Task: estimate the r2SCAN result for wurtzite GaN with Mg on 6.25% of the cation sites and compensating vacancies on 2.08% of the N sites (stress-free, one quasi-random Ga45Mg3N47 cell, uniform polarization reversal through the layered hexagonal structure) (remark: not checked against measurements).
Answer: ferroelectric switching energy barrier 427.5 meV per formula unit and ΔE between final and initial polarization states, E_final − E_initial, with dopants kept on their original sites -1.9 meV per formula unit

Task: estimate the r2SCAN + T-matrix and Boltzmann transport result for interstitial Au in diamond cubic Si (Fd-3m) (charge +1, no free-carrier scattering) (remark: this method missed its lab check on dopants that give free carriers; rough, as an atom is too loosely held to be harmonic).
Answer: κ_lat(300 K) at a defect concentration of 1×10¹⁷ cm⁻³ 163 W m⁻¹ K⁻¹, kL (300 K, defect conc. 1e18 cm⁻³) 152 W m⁻¹ K⁻¹, phonon contribution to the thermal conductivity at 300 K with 1 × 10¹⁹ defects per cm³ 113 W m⁻¹ K⁻¹ and κL at 300 K with 1 × 10²⁰ defects/cm³ 45.1 W m⁻¹ K⁻¹